Simulation summary

Q: What does B2GP-PLYP-D3(BJ)//ωB97X-D3(BJ) give for the gas-phase dissociative ionization e⁻ + SiBr2 → SiBr⁺ + Br + 2 e⁻ (remark: not checked against measurements)?
A: The thermochemical threshold at 0 K is 10.88 eV.

Task: estimate the transition-state theory on ωB97M-V//r²SCAN+rVV10 (no better than guessing on published processes) result for the initial uptake of (ethylcyclopentadienyl)(pyrrolyl)ruthenium with no inhibitor on a-Si3N4 with 4.3×10¹⁴ cm⁻² NH2 and 4.3×10¹⁴ cm⁻² NH versus a-SiO2 with 4.1×10¹⁴ cm⁻² OH (precursor gas at 10 Pa) (remark: r2SCAN+rVV10 missed its lab check on sticking probabilities; first steps on ideal surfaces, not a film's selectivity; one patch of a glass that a learned potential made; the slab has a lower form; this approach missed its lab check on selectivity; uptake on SiO2 is rough).
Answer: decadic logarithm of the uptake rate ratio r(Si3N4)/r(SiO2) at 250 °C -9.9 and decadic logarithm of the uptake rate ratio r(Si3N4)/r(SiO2) at 350 °C -8.2

Q: What does r²SCAN+rVV10 give for a P4mm PbZr0.5Ti0.5O3(001) ferroelectric capacitor with MoO2-terminated SrMoO3(001) top and bottom electrodes in short circuit (17 cation planes thick, ending in PbO, ordered alloy, cubic perovskite SrMoO3 strained to fit the film, abrupt single-domain model, planes counted from the interface that the polarization points away from) (remark: not checked against measurements)?
A: The layer-projected DOS at the Fermi energy, cation layer 1 is 0.025 per eV per cation, the layer-projected DOS at the Fermi energy, cation layer 2 is 0.019 per eV per cation, the layer-projected DOS at the Fermi energy, cation layer 3 is 0.0011 per eV per cation, the layer-projected DOS at the Fermi energy, cation layer 4 is 0.00045 per eV per cation, the layer-projected DOS at the Fermi energy, cation layer 5 is 3e-05 per eV per cation and the layer-projected DOS at the Fermi energy, cation layer 6 is 1.4e-05 per eV per cation.

Task: estimate the DD-PBE0 result for O-site N in amorphous In-Ga mixed oxide ([In]:[Ga] = 3:1) (O site, originally CN = 4 with r(Ga–O) = 1.89, 1.98 Å and r(In–O) = 2.15, 2.45 Å) (remark: a learned potential made the glass; not checked against measurements, and a related check on crystals missed; a single hole may be bound too weakly; one site in one model).
Answer: E_CBM - E(1+/0) 0.25 eV, E_CBM - E(0/1−) 1.02 eV, E(1+/0) - E_VBM 2.75 eV and E(0/1−) - E_VBM 1.98 eV

Q: What does scalar-relativistic MP2 give for a free pair of neutral strontium and mercury atoms (lowest state found, impact parameter b = 0, vs. Ecm) (remark: not checked against measurements)?
A: The minimum internuclear distance at a collision energy of 1 eV is 2.644 angstrom, the minimum internuclear distance at a collision energy of 3 eV is 2.308 angstrom, the minimum internuclear distance at a collision energy of 10 eV is 1.895 angstrom, the minimum internuclear distance at a collision energy of 30 eV is 1.551 angstrom, the minimum internuclear distance at a collision energy of 100 eV is 1.229 angstrom and the minimum internuclear distance at a collision energy of 300 eV is 0.973 angstrom.

Q: What does ωB97X-D3(BJ) give for gaseous TiCpF2⁻ (triplet, anion of: (cyclopentadienyl)difluorotitanium) (remark: a ground state's spin is unsure)?
A: The charge on the Ti atom from Hirshfeld population analysis (HPA) is 0.20 e, the Hirshfeld fragment charge of Cp is -0.39 e, the Hirshfeld charge on each F atom is -0.40 e, the Ti Hirshfeld spin population is 1.69, the sum of Hirshfeld atomic spin populations over the Cp ligand is 0.24 and the Hirshfeld spin population ρ_spin of each F is 0.04.

Q: What does PBEsol give for Zr-doped wurtzite Al0.75Sc0.25N with Zr on 6.25% of cation sites and charge-compensating vacancies on 2.08% of cation sites (single-domain (0001) epitaxial film, 0% biaxial strain, alloy modeled by one Al32Sc12Zr3N48 SQS) (remark: the same calculation in r2SCAN+rVV10 missed its lab check)?
A: The effective d33 of a film clamped by its substrate, along the film normal is 15.08 pm/V.

Q: What does HSE06 ΔSCF on r²SCAN+rVV10 geometries give for a Hf atom (in Cl3HfOZn; bonded to O and 3 Cl) of the adsorbed product of the step Zn-O-H* + HfCl4 → Zn-O-HfCl3* + HCl (earlier: ZnMe2 binds at O-H and loses Me as CH4, then H2O replaces the grafted group's Me with OH, releasing CH4) on α-cristobalite SiO2(101) surface with 4.9 single silanol groups per nm² (θ = 0.61 nm⁻²) (remark: its lab check passed, but had no case like this; its calibration, in a metal, may not carry over; the product may have lower forms; less sure for a transition metal in a compound)?
A: The Hf 4f7/2 core-electron binding energy (CEBE) from the adsorbate-free substrate's vacuum level on a scale anchored to one measured line is 22.80 eV.

Task: estimate the PBEsol on HSE06 geometries result for interstitial B in diamond cubic Si (Fd-3m) (charge 0, spin 1/2, about Cs symmetry, nucleus: Si with 1 B at 1.98 Å and 3 Si at 2.36 to 2.52 Å, part of the defect, 1.98 Å from the atom with the most spin) (remark: this charge is never the stable one; the isotropic part lacks core polarization).
Answer: ²⁹Si Fermi contact term -22.3 MHz and anisotropic HF interaction constant b for ²⁹Si (defined by A∥ = a + 2b) -7.64 MHz

Q: What does HSE06-D3(BJ) on r²SCAN+rVV10 geometries give for a 4-layer stack of H-MoTe2 in AbA BcB CbC BaB stacking (sites labeled bottom to top, uppercase for anions and lowercase for cations) (remark: not checked against measurements)?
A: The electrostatic potential jump from the vacuum below to the vacuum above is -104.2 mV and the 2D electric polarization along the upward surface normal is -0.923 pC/m.

Q: What does ωB97M(2)//PBE0-D3(BJ) give for the gas-phase reaction InMe2(dmp) + NH3 → InMe(NH2)(dmp) + CH4 (dmp: 3-dimethylaminopropyl) (remark: not checked against measurements)?
A: The 298 K reaction enthalpy is -41.6 kJ mol⁻¹.

Task: estimate the LAK with a full core hole on r²SCAN geometries result for an O atom (of a hydroxyl; neighbours In at 2.14 Å (which has 5 O), In at 2.20 Å (6 O), Zn at 2.47 Å (5 O); H at 0.994 Å; 0.99 Å from the defect) at interstitial H (charge +1; as a hydroxyl; nearest metals In at 2.5 Å, In at 2.7 Å, In at 2.7 Å, Zn at 2.8 Å and Zn at 3.0 Å) in amorphous mixed oxide of indium, gallium and zinc in the atomic proportions 5:1:6 (smeared by 1 eV, energy axis anchored to the peak position measured for ZnO) (remark: such values missed their lab check; a learned potential made the glass).
Answer: E_onset (O K-edge, σ = 0.25 Mb) 532.85 eV, centre of gravity of the oxygen K-edge X-ray absorption spectrum over 528–548 eV 539.42 eV, energy of the 1st of 4 peaks in the oxygen K-edge X-ray absorption spectrum 534.3 eV, photon energy of O K-edge absorption peak 2 of 4 536.3 eV, energy position of peak 3 of 4 in the O K-edge absorption spectrum 538.6 eV and energy of the 4th of 4 peaks in the oxygen K-edge X-ray absorption spectrum 540.4 eV